TM gives a sheet of TiSn3S7Se in Pm (1 layer) (remark: doubtful: it includes the strain energy of another functional's geometry) a formation energy from the elements of -0.69 eV per atom. r²SCAN+rVV10 predicts that a sheet of Ti3Te2 in I4/mmm (1 layer) (remark: doubtful: it includes the strain energy of another functional's geometry) has a formation energy from the elements of -0.57 eV per atom. MACE-MPA-0 (machine-learned potential) predicts that monoclinic Au-Zn-Ga compound Au5Zn2Ga2 in C2/m has a formation energy from the elements of -0.16 eV per atom. HSE gives wurtzite CdO in P63mc a formation energy from the elements of -1.03 eV per atom. In the lab, CdO (monteponite, Fm-3m) shows a formation enthalpy of -61.7 kcal/mol (298 K).